Computed values

crystal & case & functional & remark & result \\
\hline
O vacancy in the near-interface region of amorphous SiO$_2$ on a single MoS$_2$ layer & d = 1.8 Å from interface 1 into a-SiO$_2$, local coordination 2 × Si & HSE06+D3(BJ) & one site in one model; includes a wider rearrangement of the stack; not converged with the cell's size; this method missed its lab check & trap level E$_t$(+2/0) measured from E$_V$ of the MoS$_2$ monolayer 0.52 eV; transition level below conduction band of monolayer MoS2 (+2/0) 1.60 eV; thermodynamic transition level ε(+2/0) relative to the valence band maximum of amorphous SiO$_2$ 3.23 eV; E$_C$ − E$_t$ (+2/0, a-SiO$_2$) 4.24 eV \\
twofold-coordinated O with a dangling bond (bonded to two Hf) near the a-HfO$_2$/monolayer-MoS$_2$ interface & z = 1.2 Å into amorphous HfO$_2$, with z = 0 at interface 1 & r²SCAN+rVV10 & one site in one model; the same calculation in HSE06 missed its lab check & trap level E$_t$(0/-1) measured from E$_V$ of the MoS$_2$ monolayer 0.14 eV \\
an S vacancy near the interface of h-BN on monolayer MoS2 & 1.5 Å into the monolayer MoS2 from interface 2, at a site bonded to 3 Mo & TASK & one site in one model; one charge is only metastable; not converged with the cell's size; a broken-symmetry spin state; the same calculation in HSE06 missed its lab check & trap level E$_t$(-1/-2) measured from E$_V$ of the MoS$_2$ monolayer 2.12 eV \\
twofold-coordinated O with a dangling bond (bonded to two Al) near the a-Al$_2$O$_3$/monolayer-MoS$_2$ interface & z = 1.2 Å into amorphous Al$_2$O$_3$, with z = 0 at interface 1 & HSE06+D3(BJ) & one site in one model; the defect moves or rebonds away from this site; includes a wider rearrangement of the stack; not converged with the cell's size; its depth differs with its charge; this method missed its lab check & trap level E$_t$(+1/-1) measured from E$_V$ of the MoS$_2$ monolayer 0.77 eV; transition level below conduction band of monolayer MoS2 (+1/-1) 1.35 eV; thermodynamic transition level ε(+1/-1) relative to the valence band maximum of amorphous Al$_2$O$_3$ 1.36 eV; E$_C$ − E$_t$ (+1/-1, a-Al$_2$O$_3$) 4.08 eV \\